First-principles data

| Formula | Symmetry | Case | Theory | Result |
|---|---|---|---|---|
| Hf3CN2 | C2/m | -2% biaxial strain in the (001) plane | r2SCAN meta-GGA | DOS within ~0.4 eV of E_F 0.235 states/eV per atom; strain energy 20.43 meV per atom; average in-plane stress (tensile positive) -14.22 GPa |
| orthorhombic O8 Ti3 Zr1 | C222, orthorhombic | uniaxially strained by -1% along [001] | MACE-MPA-0 (machine-learned potential) | volume per atom 12.6 A^3/atom |